{"formula": "tetragonal ordered Ba0.5Sr0.25Ca0.25TiO3", "sg": "No. 107", "xc": "r2SCAN", "remark": "doubtful: the cell and its end members may not have kept one structure", "formation energy referenced to the P4mm phases of BaSrTi2O6 and BaCaTi2O6 [meV atom⁻¹]": 0.888}